DFT results

Compound  Case  Method  Shortest Al-Ru distance [Å]  Bader charge of the Al solute [e]  Expansion normal to the boundary, relative to the clean one [Å]
Al at the (10-12)[1-210] symmetric tilt grain boundary in hcp Ru  substituting for Ru, 1.46 solute atoms per nm²  r²SCAN  2.54  2.12  -0.02